Computed values

Within HSE, Sn2HgMgAs2P2 [C2] is found to have a ΔH_mix relative to MgHgSn2As4 (I-4) and MgHgSn2P4 (I-4) of 4.216 meV atom⁻¹.